DFT results

r2SCAN+SOC predicts that the (100) surface of AgCuSb (space group P4/nmm) (12.5 Å film) has a density of states within about 0.2 eV of the Fermi energy of 0.335 states/eV per atom.
r2SCAN gives iridium substituting for platinum (IrPt) in MoPt2-type WPt₂ (1 in 18) a substitution energy of 0.1 eV.
rMS-RPBEl predicts that NiPS (space group Pca2₁, #29) has a density of states within about 0.4 eV of the Fermi energy of 0.572 states/eV per atom.
rVV10 predicts that a (1 0 0) slab of Cs₄PtO₄ (space group I4/m, #87) (8.5 Å film) (remark: doubtful: it includes the strain energy of another functional's geometry) has a γ_surf of 0.5 J m⁻².
r2SCAN+D3(BJ) predicts that the (311) surface of Po (space group Pm-3m) (8.0 Å film) has a density of states within about 0.2 eV of the Fermi energy of 0.328 states/eV per atom.
r2SCAN predicts that Zr₄Cu₃AuIn₄ (space group P-43m, #215) has a cell volume per atom of 21 Å³/atom.
LDA predicts that the (001) surface of Zr3Zn2O (space group P4132) (3.6 Å film) has a workfunction of 3.7 eV.
r2SCAN+D3(BJ) gives silicon substituting for gallium (SiGa) (next to 1 In and 3 Se) in In₂GaTeSe₂ (space group P3m1, #156) (25% Si) a length of lattice vector a of 4.060 Å, a lattice constant c of 25.11 Å, an average of the 4 shortest interatomic distances from the doping site of 2.504 Å and a relative change in mean atomic volume of 0.341 %.
rMS-RPBEl gives a neutral In-on-Ni antisite (site 1 of 2) in Ni6InSb (space group P-6m2) (24-atom cell) a density of states within about 0.4 eV of the Fermi energy of 0.725 states/eV per atom.
LDA predicts that a neutral sulfur-site vacancy (VS) in a sheet of HfSn₂S₂Se₄ (27-atom cell, from the pure elements) (remark: doubtful: it includes the strain energy of another functional's geometry) has a formation energy E_f of 1.1 eV.
HSE06 gives CuAgZnSiS4 (space group Pc) a mean nearest-neighbour (NN) distance of copper for a coordination number of 4 of 2.339 Å and a mean nearest-neighbour (NN) distance of silver for a coordination number of 4 of 2.539 Å.
SevenNet-0 (machine-learned potential) predicts that a neutral aluminum-on-nickel antisite defect (AlNi) in Ti₂PtNiCu₂Al₂ (space group P-4m2, #115) (32-atom cell, from the pure elements) has a formation energy E_f of 0.6 eV.
PBEsol gives Sc₆GeTe₂S₃ (space group C2, #5) a bulk modulus B of 85 GPa.
PBEsol predicts that RuW3Ni2Cu2Al8 (space group Fmmm) has a heat of formation of -0.2 eV atom⁻¹.
HSE06 predicts that a (0001) slab of Fe₂Al (space group P-3m1, #164) (10.2 Å film) (remark: doubtful) has a workfunction of 3.9 eV.
r2SCAN predicts that the (100) surface of LaCuNiGe2 (space group I-4m2) (4.2 Å film) has a ⟨dNN⟩ of 2.456 Å, a slab thickness d between the centres of the outermost atoms of 2.986 Å and a minimum nearest-neighbour distance of 2.338 Å.
SevenNet-l3i5 (machine-learned potential) gives a (11-20) slab of YPt₂Al (space group R-3m, #166) (6.5 Å film) a γ_surf of 1.2 J m⁻².
r2SCAN+SOC gives a (1 0 0) slab of CaPd₂In₇ (space group I4/mmm, #139) (6.9 Å film) a workfunction of 4.0 eV.
SCAN+rVV10 gives the (11-20) surface of AlSnS2 (space group R-3m) (6.9 Å film) a workfunction of 5.6 eV.
r2SCAN gives chromium substituting for niobium (CrNb) in Ta₂NbSb (space group P4₂/mmc, #131) (1 in 8) a substitution energy of 1.3 eV.
PET-OMAD-S (machine-learned potential) predicts that a neutral silver-site vacancy (VAg) (site 2 of 5) in Ag₅In₃ (space group P3m1, #156) (32-atom cell, Ag-rich) has a formation energy E_f of 0.8 eV.
PET-OMat-S (machine-learned potential) gives Rb₄Li₄SeSTe₂ (space group I4mm, #107) a cell volume per atom of 29 Å³/atom.
rev-vdW-DF2 predicts that Pt₇Ge (space group Fm-3m, #225) has a density of states within about 0.4 eV of the Fermi energy of 0.988 states/eV per atom.
SG4 gives a (11-20) slab of MgLa₂NbO₆ (space group R-3, #148) (11.4 Å film) an electron affinity χ of 2.8 eV.